{"formula": "an O vacancy with added 2 H near the interface of amorphous Al2O3 on amorphous SiO2", "case": "0.6 Å into the amorphous Al2O3 from interface 1", "xc": "HSE", "remark": "one site in one model; not checked against measurements", "dissociation energy into 2 separate interstitial H atoms 3.6 Å into amorphous SiO₂ (positive if bound), Fermi level at the conduction band minimum of amorphous Al₂O₃ [eV]": 0.55}